formula	symmetry	case	functional	remark	result
BaCaZn₂Ge₂	No. 164	neutral V_Zn, supercell of 24 atoms	r2SCAN	-	mean outward relaxation of the nearest neighbours around the defect 0.047 Å; max. displacement of host atoms 0.093 Å
SrCu₂O₃	No. 65	Mo_Sr, 1/6 substitution	HSE06	-	DOS within ~0.4 eV of EF 0.071 states/eV per atom; spin polarisation in the vicinity of the Fermi level -15.62 %; max. atomic spin moment ms 1.293 Bohr magnetons
CaAl₂B₂O₇	No. 155	Zn_Al, 1/8 substitution	HISS	-	total magnetic moment per cell 1 Bohr magnetons
CaSnO₃ (calcium stannate)	No. 63	(110) facet, film 6.0 angstroms in thickness	LDA	doubtful: it includes the strain energy of another functional's geometry	surface formation energy 1.46 J m-2
MnAu₂Al	No. 123	-	r2SCAN	not the ground state	DOS within ~0.4 eV of EF 0.380 states/eV per atom; spin polarisation in the vicinity of the Fermi level -24.70 %; max. atomic spin moment ms 4.244 Bohr magnetons
KTlInTiCl₆	No. 146	-	r2SCAN	-	E_f -1.66 eV atom⁻¹
Ga4TeSe3	Pmn21	neutral Se vacancy (site 1 of 3), 32-atom cell, from the pure elements	LDA	doubtful: it includes the strain energy of another functional's geometry	E_form 3.12 eV
SrCa2LaIr	P4/mmm	neutral Ca vacancy (site 2 of 2), 30-atom cell, from the pure elements	vdW-DF	doubtful: it includes the strain energy of another functional's geometry	E_form 1.27 eV
ScPt₉Sn₂	No. 123	neutral V_Pt (site 4 of 4), supercell of 24 atoms	PBEsol	-	DOS within ~0.4 eV of EF 0.445 states/eV per atom
RaO (radium oxide)	-	(11-20) film, roughly 12 Å in thickness, outermost Ra sites occupied by Ba	r2SCAN	-	ionization potential 2.06 eV
Ca₃YAu₄	No. 229	-	HSE06	-	DOS within ~0.4 eV of EF 0.563 states/eV per atom
Cd₃Hg₂STe₄	No. 1	Zn_Cd (next to 4 Te), 1/9 substitution	rev-vdW-DF2	doubtful: it includes the strain energy of another functional's geometry	substitutional energy -0.10 eV
AlN	P42/mnm	Sc substituting for Al, 1 in 32	r2SCAN+rVV10	-	substitutional energy 0.00 eV
SbAs₃Te₆	No. 11	Pb_Sb, 1/4 substitution	HSE06+D3(BJ)	doubtful: it includes the strain energy of another functional's geometry	substitutional energy -0.21 eV
RbInBr₂	No. 15	-	r2SCAN	-	hole effective mass (harmonic mean over directions) 0.618 mₑ
Mg₂V₂O₇ (magnesium pyrovanadate)	No. 15	neutral Vac_O (site 3 of 4), supercell of 44 atoms	r2SCAN	-	max. displacement of host atoms 0.307 Å